Computed values

gaseous Ge(OMe), name: methoxogermanium; binary-encounter-Bethe (BEB) theory on G0W0 levels//ωB97X-D3(BJ) (remark: not checked against measurements); total ionization cross section at an incident electron energy of 8 eV 0.258 Å²; total ionization cross section at an incident electron energy of 10 eV 0.733 Å²; total ionization cross section at an incident electron energy of 12 eV 1.28 Å²; total ionization cross section at an incident electron energy of 15 eV 2.32 Å²; total ionization cross section at an incident electron energy of 20 eV 4.19 Å²; total ionization cross section at an incident electron energy of 30 eV 6.69 Å²
an O vacancy near the interface of orthorhombic Hf0.5Zr0.5O2(100) on amorphous SiO2, 1.9 Å into the amorphous SiO2 from interface 1; HSE06 hybrid DFT (remark: one site in one model; a metastable level; the defect moves or rebonds away from this site; a nearby site is lower; a lower state of another sort isn't counted; this method missed its lab check); ε(+2/+1) − E_VBM (orthorhombic Hf0.5Zr0.5O2) 3.71 eV
a-Al2O3 functionalized with OH at 7.2 groups/nm², C atom (in C12H31MoN4; bonded to 3 H and C; one of 6 alike) of reacted Mo(NtBu)2(NMe2)2 (turned into C12H31MoN4 (with H from the slab, on O)), adsorption density 0.45 nm⁻²; r²SCAN ΔSCF on r²SCAN+rVV10 geometries (remark: not checked against measurements; one small patch, and a learned potential made the glass; the surface is metastable, as it has a lower form; other products may be lower); core-level C 1s binding-energy shift (relative to C bonded to 3 H and C in gaseous Mo(NtBu)2(NMe2)2) 0.52 eV; initial-state part of the C 1s shift (relative to C bonded to 3 H and C in gaseous Mo(NtBu)2(NMe2)2) 0.94 eV; final-state (screening) part of the C 1s shift (relative to C bonded to 3 H and C in gaseous Mo(NtBu)2(NMe2)2) -0.42 eV
Pd in place of one Si atom 1.4 Å below the Si-terminated MnP-type RhSi(011) surface, axes b < a < c, Pd relaxes off the site; RPBE on rescaled rev-vdW-DF2 geometries (remark: the same calculation in rev-vdW-DF2 missed its lab check on pure metals); E_sub (Pd replacing Si, solid Pd and Si as references) 2.19 eV; segregation energy relative to the equivalent site 4.2 Å below the surface (negative if this site is favored) -0.75 eV
monoclinic gallium oxide, Zn(i) center, 1×10²⁰ cm⁻³ of defects in the +2 charge state, neglecting phonon-carrier scattering; PBEsol (partly with r²SCAN force constants) + T-matrix and Boltzmann transport (remark: the same calculation in r2SCAN missed its lab check on dopants that give free carriers; the defect's scattering is probably a little low); mean phonon-defect scattering rate τ⁻¹ at a frequency of 1.5 THz 9.8 ns⁻¹; mean phonon-defect scattering rate τ⁻¹ at a frequency of 2 THz 67 ns⁻¹; mean phonon-defect scattering rate τ⁻¹ at a frequency of 3 THz 160 ns⁻¹; mean phonon-defect scattering rate τ⁻¹ at a frequency of 4 THz 150 ns⁻¹; mean phonon-defect scattering rate τ⁻¹ at a frequency of 6 THz 150 ns⁻¹
the second transition state in the aqueous cleavage of the Si-N bond of Si(OH)F2-NHSiH3 (a cluster model of silicon nitride) by H3PO4 with H3O⁺, 3 further explicit waters, etchant at 1 mol/L, its parts already together, associative path; at this point: H transfer; B3LYP-D4/C-PCM; silicon–nitrogen separation along the bond to the leaving group 1.779 Å; magnitude of the imaginary vibrational frequency 596 1/cm
O monovacancy near the interface of Al2O3-capped, As-terminated In0.5Ga0.5As(001), 1.8 Å into the amorphous Al2O3 from interface 1, the upper As-terminated (001) face of In0.5Ga0.5As against Al2O3, at a site bonded to 4 Al, Fermi level at the VBM of In0.5Ga0.5As, against O2 molecules; r2SCAN meta-GGA (remark: one site in one model; the carrier is trapped on other atoms nearby; not checked against measurements); ΔHf (q = +1) 6.94 eV
amorphous ternary oxide containing indium and zinc in a mole ratio of 2 to 1, In atom (with a share of the trapped electrons; neighbours O at 2.20, 2.23, 2.25 and 2.28 Å; nearest metal Zn at 2.56 Å; 2.7 Å from the defect) at interstitial H (charge -1; as a hydroxyl; nearest metals Zn at 2.5 Å, Zn at 2.7 Å, In at 2.7 Å, In at 3.0 Å and In at 3.0 Å); LAK ΔSCF on r²SCAN geometries (remark: not checked against measurements; a learned potential made the glass; the structure isn't a minimum in HSE06; it may ionize in a larger cell; metals trap two of the electrons, and in HSE06 such forms are almost never as stable as charge +1; includes a lasting rearrangement of the glass; without the cell's charged background, about 0.2 eV higher per unit of positive charge); In 3d chemical shift in binding energy, referenced to the average of all In sites in the defect-free film -0.38 eV
ZnEt2 adsorbed on GaN(0001), with three Cl for every four top Ga atoms, coverage 0.95 per nm², intact; rev-vdW-DF2//r²SCAN+rVV10 (remark: not checked against measurements; the slab has an unscreened polarization field); adsorption energy E_ads (negative = exothermic) -0.40 eV
a single Re adatom on Pt(111); transition-state theory on RPBE with r²SCAN+rVV10's prefactor (remark: the same calculation in r2SCAN+rVV10 missed its lab check on barriers; the prefactor is assumed, and may be tenfold off); rate per path of the adatom exchange mechanism with a surface-layer atom at 25 °C 7.9 s⁻¹; rate per path of the adatom exchange mechanism with a surface-layer atom at 100 °C 1900 s⁻¹; rate per path of the adatom exchange mechanism with a surface-layer atom at 250 °C 970000 s⁻¹; rate per path of the adatom exchange mechanism with a surface-layer atom at 400 °C 3.1e+07 s⁻¹
GaP (gallium phosphide), V(P)-Te(P) pair, charge +1, spin 1/2, about C1 symmetry, nucleus: P with 4 Ga at 2.33 to 2.37 Å, 2.37 Å from the atom with the most spin; PBEsol on HSE06 geometries (remark: this charge is never the stable one); integrated spin magnetization in the atom's Voronoi volume 0.060 electrons
Si diffusion along the Σ19 (116)[1-10] symmetric tilt grain boundary in bcc W; DFT (PBEsol) (remark: the same calculation in r2SCAN missed its lab check); energy of substitutional Si relative to the lowest-energy Si configuration there 0.00 eV; relative energy of the substitutional Si–vacancy pair on W sites, referenced to the most stable Si state there 0.92 eV; relative energy of the Si interstitial or interstitialcy, referenced to the most stable Si state there 0.37 eV